Calculated properties

GGA-PBEsol gives BaSrZrTiO6 [Pmm2] (+4.5% biaxial strain in the (001) plane) a cell volume per atom of 14.2 A^3/atom.